Calculated properties

Compound & Space group & System & Theory & Remark & Formation energy E$_f$ [eV] \\
\hline
TiNbWAl9 & Cm & neutral Al vacancy (next to 8 Al, 3 Nb and 1 Ti), 36-atom cell, from the pure elements & r²SCAN & - & 2.64 \\
B3 In2 N5 & Cm, monoclinic & neutral N vacancy defect (site 5 of 5), 30-atom cell, from the pure elements & HSE & doubtful: it includes the strain energy of another functional's geometry & 4.46 \\
Mg2YCu9 & C2/m & neutral Cu-on-Mg antisite, 36-atom cell, from the pure elements & r2SCAN+SOC & doubtful: it includes the strain energy of another functional's geometry & 0.87 \\
Ge2 Si1 Sn1 & C222, orthorhombic & neutral Sn-on-Ge antisite defect (site 1 of 2), 24-atom cell, from the pure elements & HSE & doubtful: it includes the strain energy of another functional's geometry & 0.34 \\
ZrTaMo14 & Cmmm & neutral Mo vacancy (site 1 of 6), 32-atom cell, from the pure elements & r²SCAN & - & 3.91 \\
Hf6PtBi & Pm-3 & neutral Bi-on-Hf antisite, 32-atom cell, from the pure elements & HSE & doubtful: it includes the strain energy of another functional's geometry & 0.82 \\
Ba3 Mo1 O9 Y2 & P$\bar{3}$m1, trigonal & neutral O vacancy defect (6-fold site), 30-atom cell, from the pure elements & TM & doubtful: it includes the strain energy of another functional's geometry & 5.11 \\
La1 Rh6 Se8 & R$\bar{3}$, rhombohedral & neutral interstitial C atom, 30-atom cell, from the pure elements & r2SCAN+SOC & doubtful: it includes the strain energy of another functional's geometry & 2.56 \\
Cd1 Cu2 Ge1 S2 Te2 & Fmm2, orthorhombic & neutral Ge-on-Te antisite defect, 32-atom cell, from the pure elements & r2SCAN+SOC & doubtful: it includes the strain energy of another functional's geometry & 1.48 \\
Y2RhPt5 & Pbam & neutral Pt-on-Rh antisite, 32-atom cell, from the pure elements & r2SCAN+SOC & doubtful: it includes the strain energy of another functional's geometry & -0.60 \\
SnSi3 & P1 & neutral Sn vacancy (site 1 of 2), 32-atom cell, Sn-rich & r²SCAN & - & 3.41 \\
F2 I2 O6 Sn1 & P2$_1$, monoclinic & neutral I vacancy defect (site 2 of 2), 44-atom cell, from the pure elements & SevenNet-0+D3(BJ) (machine-learned potential) & - & 4.17 \\
CsVF3 & Pm-3m & neutral F interstitial, 30-atom cell, from the pure elements & GGA-PBEsol & - & -1.61 \\
Al3 As8 Ga5 & P1, triclinic & neutral Ga vacancy defect (site 4 of 5), 32-atom cell, from the pure elements & GGA-PBEsol & doubtful & 3.23 \\
Cl6 K2 Na1 Sb1 & R3, rhombohedral & neutral Sb-on-Cl antisite defect (site 1 of 2), 30-atom cell, from the pure elements & PET-OMat-S (machine-learned potential) & - & 3.51 \\
Pt7 Sr3 Zn2 & C2/m, monoclinic & neutral Zn self-interstitial, 48-atom cell, from the pure elements & PET-MAD-S 1.6 (machine-learned potential) & - & 2.92 \\